Calculations on the AlAs/GaAs heterostructure with a cation-first interface and +0% strain in GaAs with VASP (LAK) (remark: positive if it keeps its carrier in the second material) yield a valence-band discontinuity ΔEV of 0.577 eV and a conduction band discontinuity of 0.106 eV.
Calculations on the In₂AsSb/GaInAs₂ heterostructure with a cation-first interface and +0.5% strain in GaInAs₂ with VASP (PBE) (remark: positive if it keeps its carrier in the second material) yield a valence-band discontinuity ΔEV of -0.559 eV and a conduction band discontinuity of 0.0444 eV.
Calculations on the AlSb/Ga₃InAs₂Sb₂ heterostructure with a cation-first interface and +0% strain in Ga₃InAs₂Sb₂ with VASP (LAK) (remark: positive if it keeps its carrier in the second material) yield a valence-band discontinuity ΔEV of 0.114 eV and a conduction band discontinuity of 0.852 eV.
Calculations on germanium on germanium strained by +2.1% and incorporating arsenic–gallium pairs with VASP (PBE) (remark: positive if it keeps its carrier in the second material) yield a valence-band discontinuity ΔEV of -0.377 eV and a conduction band discontinuity of 0.377 eV.
Calculations on the cation-first GaInPSb/InAs heterojunction with P–Ga pairs at −0.8% substrate strain with our DFT code (r2SCAN) (remark: positive if it keeps its carrier in the second material) yield a valence-band discontinuity ΔEV of -0.327 eV and a conduction band discontinuity of 0.295 eV.
With our DFT code (PBE), we obtain for the GaInAs₂/Ga₃InAs₄ heterostructure with a cation-first interface and +0% strain in Ga₃InAs₄ (remark: positive if it keeps its carrier in the second material) a valence-band discontinuity ΔEV of -0.0924 eV and a conduction band discontinuity of -0.0790 eV.
Calculations on Al3InP3As on Si2Ge5Sn at −1.6% strain, cation first with our DFT code (r2SCAN) (remark: positive if it keeps its carrier in the second material) yield a valence-band discontinuity ΔEV of 1.39 eV.
With our DFT code (r2SCAN), we obtain for the Al₂Ga₂PAs₃/GaAs heterostructure with a cation-first interface and +0% strain in GaAs (remark: positive if it keeps its carrier in the second material) a valence-band discontinuity ΔEV of 0.279 eV and a conduction band discontinuity of 0.303 eV.
With VASP (LAK), we obtain for the CdSe/Ga₃InAs₄ heterostructure with a cation-first interface and +1% strain in Ga₃InAs₄ (remark: positive if it keeps its carrier in the second material) a valence-band discontinuity ΔEV of 1.00 eV and a conduction band discontinuity of -0.567 eV.
Calculations on cation-first GaAs on +1% strained Si with our DFT code (r2SCAN) (remark: positive if it keeps its carrier in the second material) yield a valence-band discontinuity ΔEV of 0.268 eV and a conduction band discontinuity of 0.155 eV.
Calculations on the AlInAs₂/GaInAs₂ heterostructure with a cation-first interface and +0% strain in GaInAs₂ with our DFT code (LDA) (remark: positive if it keeps its carrier in the second material) yield a valence-band discontinuity ΔEV of 0.216 eV and a conduction band discontinuity of 0.599 eV.
Calculations on a layer of In₂PAs on −1%-strained AlGaSb₂, starting with the anion plane with HSE06 with PBE spin-orbit shift and PBE potential alignment (remark: positive if it keeps its carrier in the second material) yield a valence-band discontinuity ΔEV of 0.468 eV and a conduction band discontinuity of -0.671 eV.
Calculations on the AlGaAs₂/GaAs heterostructure with a cation-first interface and −1% strain in GaAs with VASP (LAK) (remark: positive if it keeps its carrier in the second material) yield a valence-band discontinuity ΔEV of 0.321 eV and a conduction band discontinuity of 0.0143 eV.
With HSE06 with PBE spin-orbit shift and PBE potential alignment, we obtain for In4P3As on Ga3InAs3Sb at −1.5% strain, cation first (remark: positive if it keeps its carrier in the second material) a valence-band discontinuity ΔEV of 0.438 eV and a conduction band discontinuity of 0.212 eV.
With our DFT code (PBE), we obtain for the AlIn₃As₃Sb/AlGa₃Sb₄ heterostructure with a cation-first interface and +0% strain in AlGa₃Sb₄ (remark: positive if it keeps its carrier in the second material) a valence-band discontinuity ΔEV of 0.348 eV and a conduction band discontinuity of -0.546 eV.
With our DFT code (PBE), we obtain for AlInP2 on GaInAs2 at +0% strain, cation first (remark: positive if it keeps its carrier in the second material) a valence-band discontinuity ΔEV of 0.415 eV and a conduction band discontinuity of 1.05 eV.
With VASP (LAK), we obtain for Ge on −1% strained Ga₃InAs₄ with a cation-first interface (remark: positive if it keeps its carrier in the second material) a valence-band discontinuity ΔEV of -0.623 eV and a conduction band discontinuity of 0.255 eV.
Calculations on the Al₄AsSb₃/GaIn₃As₄ heterostructure with a cation-first interface and +0% strain in GaIn₃As₄ with VASP (LAK) (remark: positive if it keeps its carrier in the second material) yield a valence-band discontinuity ΔEV of -0.181 eV and a conduction band discontinuity of 0.721 eV.
Calculations on the AlSb/AlGa₃Sb₄ heterostructure with a cation-first interface and +0% strain in AlGa₃Sb₄ with our DFT code (PBE) (remark: positive if it keeps its carrier in the second material) yield a valence-band discontinuity ΔEV of 0.257 eV and a conduction band discontinuity of 0.580 eV.
With our DFT code (LDA), we obtain for the AlGaIn₂As₄/AlGa₃As₂Sb₂ heterostructure with a cation-first interface and +0.25% strain in AlGa₃As₂Sb₂ (remark: positive if it keeps its carrier in the second material) a valence-band discontinuity ΔEV of 0.322 eV and a conduction band discontinuity of -0.187 eV.
Calculations on ZnSe on Ga3InAs4 at +0% strain, cation first with VASP (PBE) (remark: positive if it keeps its carrier in the second material) yield a valence-band discontinuity ΔEV of 0.914 eV and a conduction band discontinuity of 0.125 eV.
Calculations on InP/Ge (cation-first stacking, Si–Al pairs, ε_Ge = +1%) with VASP (LAK) (remark: positive if it keeps its carrier in the second material) yield a valence-band discontinuity ΔEV of 1.10 eV and a conduction band discontinuity of 0.0654 eV.
Calculations on the CdS/GaIn₃As₄ heterostructure with a cation-first interface and +0% strain in GaIn₃As₄ with our DFT code (r2SCAN) (remark: positive if it keeps its carrier in the second material) yield a valence-band discontinuity ΔEV of 1.27 eV and a conduction band discontinuity of 0.0362 eV.
With VASP (LAK), we obtain for the MgCd₃S₃Te/GaIn₃As₄ heterostructure with a cation-first interface and −1.15% strain in GaIn₃As₄ (remark: positive if it keeps its carrier in the second material) a valence-band discontinuity ΔEV of 1.40 eV and a conduction band discontinuity of -0.300 eV.
With our DFT code (r2SCAN), we obtain for cation-first AlGaP₂ on +1% strained Si (remark: positive if it keeps its carrier in the second material) a valence-band discontinuity ΔEV of 1.15 eV and a conduction band discontinuity of 0.0845 eV.
Calculations on AlGa3P4 on Si at +1.2% strain, anion first with VASP (LAK) (remark: positive if it keeps its carrier in the second material) yield a valence-band discontinuity ΔEV of 0.155 eV and a conduction band discontinuity of 1.01 eV.
With our DFT code (r2SCAN), we obtain for the In₂PAs/AlGa₃AsSb₃ heterostructure with a cation-first interface and +0% strain in AlGa₃AsSb₃ (remark: positive if it keeps its carrier in the second material) a valence-band discontinuity ΔEV of 0.491 eV and a conduction band discontinuity of -0.112 eV.
Calculations on a layer of CdS on +0%-strained GaAs, starting with the anion plane with our DFT code (r2SCAN) (remark: positive if it keeps its carrier in the second material) yield a valence-band discontinuity ΔEV of 0.756 eV and a conduction band discontinuity of -0.0923 eV.
Calculations on the GaInAsSb/InAs heterostructure with a cation-first interface and −1.2% strain in InAs with our DFT code (r2SCAN) (remark: positive if it keeps its carrier in the second material) yield a valence-band discontinuity ΔEV of -0.296 eV and a conduction band discontinuity of 0.148 eV.
With our DFT code (PBE), we obtain for the AlIn₃PAs₃/AlGaAsSb heterostructure with a cation-first interface and +1.2% strain in AlGaAsSb (remark: positive if it keeps its carrier in the second material) a valence-band discontinuity ΔEV of 0.434 eV and a conduction band discontinuity of -0.211 eV.
Calculations on the ZnCdSe₂/GaInAs₂ heterostructure with a cation-first interface and +0.25% strain in GaInAs₂ with VASP (PBE) (remark: positive if it keeps its carrier in the second material) yield a valence-band discontinuity ΔEV of 0.964 eV.
With VASP (LAK), we obtain for a layer of Al₄AsSb₃ on +0.6%-strained AlGa₃Sb₄, starting with the anion plane (remark: positive if it keeps its carrier in the second material) a valence-band discontinuity ΔEV of 0.418 eV and a conduction band discontinuity of -0.0711 eV.